* cubic boron nitride, interstitial H: HSE06 hybrid DFT nearest-neighbour H–N distance, charge state +1 1.02 angstrom, nearest-neighbour H–N distance, charge state 0 1.05 angstrom, nearest-neighbour H–B distance, charge state -1 1.18 angstrom